DFT results

## TiVPd4 in Pmmm, orthorhombic
r2SCAN results
plasma frequency: 3.19 eV
root-mean-square Fermi velocity: 2.59 ×10⁵ m/s
ρ·λ: 15.7 ×10⁻¹⁶ Ω m²
ħω_p,min: 2.73 eV
maximum plasma frequency: 3.81 eV
resistivity–mean free path product along the best axis: 14.2 ×10⁻¹⁶ Ω m²

## YPt2Ag in I4/mmm
r2SCAN results
plasma frequency: 4.95 eV
root-mean-square Fermi velocity: 7.70 ×10⁵ m/s
ρ·λ: 16.6 ×10⁻¹⁶ Ω m²
ħω_p,min: 4.84 eV
maximum plasma frequency: 5.00 eV
resistivity–mean free path product along the best axis: 15.9 ×10⁻¹⁶ Ω m²

## Hf2NbGe2 in P4/mbm
r2SCAN results
plasma frequency: 3.48 eV
root-mean-square Fermi velocity: 4.82 ×10⁵ m/s
ρ·λ: 20.5 ×10⁻¹⁶ Ω m²
ħω_p,min: 3.29 eV
maximum plasma frequency: 3.58 eV
resistivity–mean free path product along the best axis: 19.8 ×10⁻¹⁶ Ω m²

## V6ZnGa2 in P-1, triclinic
r2SCAN results
plasma frequency: 2.05 eV
root-mean-square Fermi velocity: 2.06 ×10⁵ m/s
ρ·λ: 25.6 ×10⁻¹⁶ Ω m²
ħω_p,min: 1.58 eV
maximum plasma frequency: 2.42 eV
resistivity–mean free path product along the best axis: 18.9 ×10⁻¹⁶ Ω m²

## PaVCo2H6 in R-3m, rhombohedral
r2SCAN results
plasma frequency: 1.60 eV
root-mean-square Fermi velocity: 1.96 ×10⁵ m/s
ρ·λ: 40.7 ×10⁻¹⁶ Ω m²
ħω_p,min: 1.25 eV
maximum plasma frequency: 1.75 eV
resistivity–mean free path product along the best axis: 34.8 ×10⁻¹⁶ Ω m²

## Ta6Rh5Pd in Immm, orthorhombic
r2SCAN results
plasma frequency: 6.28 eV
root-mean-square Fermi velocity: 5.80 ×10⁵ m/s
ρ·λ: 7.67 ×10⁻¹⁶ Ω m²
ħω_p,min: 6.12 eV
maximum plasma frequency: 6.56 eV
resistivity–mean free path product along the best axis: 7.15 ×10⁻¹⁶ Ω m²

## Ta3Au in P4/mmm, tetragonal
r2SCAN results
plasma frequency: 4.84 eV
root-mean-square Fermi velocity: 4.38 ×10⁵ m/s
ρ·λ: 9.66 ×10⁻¹⁶ Ω m²
ħω_p,min: 4.81 eV
maximum plasma frequency: 4.91 eV
resistivity–mean free path product along the best axis: 9.64 ×10⁻¹⁶ Ω m²

## La2Ir2Cu in C2/c, monoclinic
r2SCAN results
plasma frequency: 2.79 eV
root-mean-square Fermi velocity: 3.32 ×10⁵ m/s
ρ·λ: 22.4 ×10⁻¹⁶ Ω m²
ħω_p,min: 2.48 eV
maximum plasma frequency: 3.13 eV
resistivity–mean free path product along the best axis: 18.9 ×10⁻¹⁶ Ω m²

## Sr2Ni4GeP3 in P-4m2, tetragonal
r2SCAN results
plasma frequency: 4.40 eV
root-mean-square Fermi velocity: 4.49 ×10⁵ m/s
ρ·λ: 12.0 ×10⁻¹⁶ Ω m²
ħω_p,min: 3.23 eV
maximum plasma frequency: 4.88 eV
resistivity–mean free path product along the best axis: 9.77 ×10⁻¹⁶ Ω m²

## Y3Ag2Al7 in R-3m, rhombohedral
r2SCAN results
plasma frequency: 3.61 eV
root-mean-square Fermi velocity: 5.30 ×10⁵ m/s
ρ·λ: 21.5 ×10⁻¹⁶ Ω m²
ħω_p,min: 3.32 eV
maximum plasma frequency: 3.75 eV
resistivity–mean free path product along the best axis: 19.9 ×10⁻¹⁶ Ω m²

## SrPd2Ga3 in P6/mmm, hexagonal
r2SCAN results
plasma frequency: 5.69 eV
root-mean-square Fermi velocity: 6.89 ×10⁵ m/s
ρ·λ: 11.5 ×10⁻¹⁶ Ω m²
ħω_p,min: 5.44 eV
maximum plasma frequency: 5.81 eV
resistivity–mean free path product along the best axis: 11.0 ×10⁻¹⁶ Ω m²

## AgPd2Se3 in P-3m1, trigonal
r2SCAN results
plasma frequency: 0.59 eV
root-mean-square Fermi velocity: 2.69 ×10⁵ m/s
ρ·λ: 509 ×10⁻¹⁶ Ω m²
ħω_p,min: 0.36 eV
maximum plasma frequency: 0.68 eV
resistivity–mean free path product along the best axis: 421 ×10⁻¹⁶ Ω m²

## Cu3Mn3S8 in R-3m, rhombohedral
r2SCAN results
plasma frequency: 1.98 eV
root-mean-square Fermi velocity: 2.82 ×10⁵ m/s
ρ·λ: 38.2 ×10⁻¹⁶ Ω m²
ħω_p,min: 1.94 eV
maximum plasma frequency: 2.05 eV
resistivity–mean free path product along the best axis: 35.2 ×10⁻¹⁶ Ω m²

## Na2NiIO6 in C2/m, monoclinic
r2SCAN results
plasma frequency: 1.58 eV
root-mean-square Fermi velocity: 1.45 ×10⁵ m/s
ρ·λ: 29.8 ×10⁻¹⁶ Ω m²
ħω_p,min: 1.54 eV
maximum plasma frequency: 1.65 eV
resistivity–mean free path product along the best axis: 28.0 ×10⁻¹⁶ Ω m²

## CrNi4Zn3 in P4/mmm
r2SCAN results
plasma frequency: 2.96 eV
root-mean-square Fermi velocity: 2.66 ×10⁵ m/s
ρ·λ: 18.4 ×10⁻¹⁶ Ω m²
ħω_p,min: 2.93 eV
maximum plasma frequency: 2.97 eV
resistivity–mean free path product along the best axis: 17.4 ×10⁻¹⁶ Ω m²

## La3In2Ga in P-3m1, trigonal
r2SCAN results
plasma frequency: 3.19 eV
root-mean-square Fermi velocity: 5.15 ×10⁵ m/s
ρ·λ: 29.4 ×10⁻¹⁶ Ω m²
ħω_p,min: 3.14 eV
maximum plasma frequency: 3.27 eV
resistivity–mean free path product along the best axis: 29.3 ×10⁻¹⁶ Ω m²

## Ti6NbZn5 in Cmmm, orthorhombic
r2SCAN results
plasma frequency: 1.71 eV
root-mean-square Fermi velocity: 1.59 ×10⁵ m/s
ρ·λ: 29.6 ×10⁻¹⁶ Ω m²
ħω_p,min: 1.15 eV
maximum plasma frequency: 2.20 eV
resistivity–mean free path product along the best axis: 19.0 ×10⁻¹⁶ Ω m²

## WMnRh6 in P4/mmm, tetragonal
r2SCAN results
plasma frequency: 5.45 eV
root-mean-square Fermi velocity: 4.91 ×10⁵ m/s
ρ·λ: 8.72 ×10⁻¹⁶ Ω m²
ħω_p,min: 4.89 eV
maximum plasma frequency: 5.70 eV
resistivity–mean free path product along the best axis: 8.11 ×10⁻¹⁶ Ω m²

## Ba2Pd3ZnSb4 in P-4m2, tetragonal
r²SCAN+rVV10 results
plasma frequency: 3.62 eV
root-mean-square Fermi velocity: 5.84 ×10⁵ m/s
ρ·λ: 23.2 ×10⁻¹⁶ Ω m²
ħω_p,min: 2.22 eV
maximum plasma frequency: 4.15 eV
resistivity–mean free path product along the best axis: 18.0 ×10⁻¹⁶ Ω m²

## Ca2Ir3ZnAl4 in P-4m2, tetragonal
r2SCAN results
plasma frequency: 4.25 eV
root-mean-square Fermi velocity: 5.34 ×10⁵ m/s
ρ·λ: 15.1 ×10⁻¹⁶ Ω m²
ħω_p,min: 3.29 eV
maximum plasma frequency: 4.65 eV
resistivity–mean free path product along the best axis: 12.7 ×10⁻¹⁶ Ω m²

## Y2AgAu3 in P-3m1, trigonal
r2SCAN results
plasma frequency: 4.08 eV
root-mean-square Fermi velocity: 5.07 ×10⁵ m/s
ρ·λ: 16.9 ×10⁻¹⁶ Ω m²
ħω_p,min: 3.94 eV
maximum plasma frequency: 4.15 eV
resistivity–mean free path product along the best axis: 15.6 ×10⁻¹⁶ Ω m²

## Ti3Ni2Pd2Sb4 in Pm, monoclinic
r2SCAN results
plasma frequency: 0.94 eV
root-mean-square Fermi velocity: 1.70 ×10⁵ m/s
ρ·λ: 104 ×10⁻¹⁶ Ω m²
ħω_p,min: 0.58 eV
maximum plasma frequency: 1.24 eV
resistivity–mean free path product along the best axis: 65.6 ×10⁻¹⁶ Ω m²

## SrPtZn2 in Cmcm, orthorhombic
r2SCAN results
plasma frequency: 4.41 eV
root-mean-square Fermi velocity: 6.00 ×10⁵ m/s
ρ·λ: 17.6 ×10⁻¹⁶ Ω m²
ħω_p,min: 2.86 eV
maximum plasma frequency: 5.29 eV
resistivity–mean free path product along the best axis: 14.3 ×10⁻¹⁶ Ω m²

## LaNiPd in P-6m2, hexagonal
r2SCAN results
plasma frequency: 3.11 eV
root-mean-square Fermi velocity: 2.65 ×10⁵ m/s
ρ·λ: 16.8 ×10⁻¹⁶ Ω m²
ħω_p,min: 3.07 eV
maximum plasma frequency: 3.20 eV
resistivity–mean free path product along the best axis: 15.6 ×10⁻¹⁶ Ω m²

## Sr3Ti2NbO9 in P-3m1
r²SCAN+U results
plasma frequency: 3.02 eV
root-mean-square Fermi velocity: 4.58 ×10⁵ m/s
ρ·λ: 24.7 ×10⁻¹⁶ Ω m²
ħω_p,min: 3.01 eV
maximum plasma frequency: 3.04 eV
resistivity–mean free path product along the best axis: 24.7 ×10⁻¹⁶ Ω m²

## Ta6S in C2/c, monoclinic
r2SCAN results
plasma frequency: 1.48 eV
root-mean-square Fermi velocity: 1.60 ×10⁵ m/s
ρ·λ: 38.8 ×10⁻¹⁶ Ω m²
ħω_p,min: 1.35 eV
maximum plasma frequency: 1.59 eV
resistivity–mean free path product along the best axis: 35.6 ×10⁻¹⁶ Ω m²

## costibite (cobalt antimony sulfide)
r2SCAN results
plasma frequency: 0.40 eV
root-mean-square Fermi velocity: 1.68 ×10⁵ m/s
ρ·λ: 542 ×10⁻¹⁶ Ω m²
ħω_p,min: 0.34 eV
maximum plasma frequency: 0.47 eV
resistivity–mean free path product along the best axis: 432 ×10⁻¹⁶ Ω m²

## PtTeS in C2/m, monoclinic
r²SCAN+rVV10 results
plasma frequency: 1.78 eV
root-mean-square Fermi velocity: 3.73 ×10⁵ m/s
ρ·λ: 61.8 ×10⁻¹⁶ Ω m²
ħω_p,min: 1.61 eV
maximum plasma frequency: 1.94 eV
resistivity–mean free path product along the best axis: 55.1 ×10⁻¹⁶ Ω m²

## SrRhCuZn in R3m, rhombohedral
r2SCAN results
plasma frequency: 4.50 eV
root-mean-square Fermi velocity: 6.71 ×10⁵ m/s
ρ·λ: 16.9 ×10⁻¹⁶ Ω m²
ħω_p,min: 3.17 eV
maximum plasma frequency: 5.03 eV
resistivity–mean free path product along the best axis: 13.7 ×10⁻¹⁶ Ω m²

## Y5S7 in C2/m, monoclinic
r2SCAN results
plasma frequency: 2.14 eV
root-mean-square Fermi velocity: 5.86 ×10⁵ m/s
ρ·λ: 64.2 ×10⁻¹⁶ Ω m²
ħω_p,min: 0.94 eV
maximum plasma frequency: 3.26 eV
resistivity–mean free path product along the best axis: 28.7 ×10⁻¹⁶ Ω m²

## Ba3RhPd in P21/m, monoclinic
r2SCAN results
plasma frequency: 2.12 eV
root-mean-square Fermi velocity: 3.23 ×10⁵ m/s
ρ·λ: 37.3 ×10⁻¹⁶ Ω m²
ħω_p,min: 1.83 eV
maximum plasma frequency: 2.41 eV
resistivity–mean free path product along the best axis: 30.5 ×10⁻¹⁶ Ω m²

## In2GaSn in P4/mmm, tetragonal
r2SCAN results
plasma frequency: 9.61 eV
root-mean-square Fermi velocity: 14.0 ×10⁵ m/s
ρ·λ: 7.90 ×10⁻¹⁶ Ω m²
ħω_p,min: 9.27 eV
maximum plasma frequency: 9.78 eV
resistivity–mean free path product along the best axis: 7.72 ×10⁻¹⁶ Ω m²